{"formula": "AlInSSe5Zn3", "sg": "R3", "xc": "DFT-HSE06", "remark": "doubtful: it includes the strain energy of another functional's geometry", "E_mix (ref. Zn3InAlSe6 and Zn3InAlS6, both R3) [meV atom⁻¹]": 5.869}